Calculated properties

crystal & space group & system & theory & remark & result & experiment \\
\hline
tetragonal cadmium hafnium titanium oxide Cd$_2$HfTiO$_6$ & I4/m & - & PBE & - & volume 12.2 Å³ per atom & - \\
tetragonal Hg$_2$SeTe & P$\bar{4}$m2 & - & PBEsol & - & volume 32.5 Å³ per atom & - \\
orthorhombic lead lanthanum tantalum oxide Pb$_2$LaTaO$_6$ & Pmm2 & - & LAK & doubtful: it includes the strain energy of another functional's geometry & formation energy -2.62 eV per atom & - \\
tetragonal tungsten vanadium oxide WVO$_4$ & I$\bar{4}$m2 & initialized in the F$_{222}$ phase & PET-OMat-S (machine-learned potential) & - & energy relative to the I-4m2 structure -0.12 meV/atom & - \\
monoclinic gallium sesquioxide & - & - & PBE & doubtful: it includes the strain energy of another functional's geometry & formation energy -1.78 eV per atom & formation enthalpy -256 kcal/mol \\
rhombohedral lithium bismuthate & R$\bar{3}$c & - & LDA & - & volume 11.9 Å³ per atom & - \\
monoclinic gallium aluminum antimonide GaAlSb$_2$ & Cm & uniaxial [001] strain of -1.6% & PET-OMAD-S (machine-learned potential) & - & volume 28.6 Å³ per atom & - \\
CuAu-ordered InGaP$_2$ & P$\bar{4}$m2 & uniaxial [110] strain of +1.5% & HSE06@PBE & - & computed smallest direct gap 1.669 eV & unstrained Ga0.5In0.5P (alloy, F-43m): band gap 1.9 eV (298 K, direct, random alloy (disordered Ga/In)) \\